DFT results

WC predicts that the neutral vanadium self-interstitial in Mg2VIn3S8 (space group No. 166) (28-atom supercell) has a density of states within about 0.4 eV of the Fermi level of 0.279 states/eV per atom, a spin polarisation near the Fermi level of 67.58 %, a net spin moment of the cell of 7.002 μB and a largest spin moment on one atom of 2.243 μB.